| crystal | space group | case | functional | result |
|---|---|---|---|---|
| Zr5C3N2 | R-3m | - | r²SCAN | density of states within about 0.4 eV of the Fermi level 0.219 states/eV per atom |
| monoclinic Ga5Al3As2Sb6 | #6 | neutral point defect v_{Sb} (site 4 of 6), vs. pure elements, 32 atoms/cell | r²SCAN | formation energy 3.23 eV |
| KCa2O6I | R3 | neutral Ca-on-I antisite, 40-atom cell, from the pure elements | PET-OMat-S (machine-learned potential) | formation energy 2.64 eV |
| tetragonal NiCu4 (1 0 1) surface | #139 | 5.0 Å thick | PET-OMat-S (machine-learned potential) | surface energy 1.84 J/m2 |
| orthorhombic ordered Ga0.6Al0.4P (1 0 0) surface | #44 | 7.7 Å thick | HSE06 | mean distance to the nearest neighbour 2.334 Å; distance between the film's outermost nuclei 6.205 Å; shortest distance between two atoms 2.320 Å |
| Ga2SnTe | I-42d | (110) surface, 8.7 Å film | HISS+SOC | electron affinity 3.85 eV |
| tetragonal Au5CuBi4 (1 1 0) surface | #79 | 12.1 Å thick | r²SCAN | surface energy 0.44 J/m2 |
| Pd2GeO6 | - | point defect F_{O} (next to 2 Ge and 1 Pd) in a sheet, 1 in every 30 substituted | PBEsol | calculated gap between filled and empty levels 0.579 eV |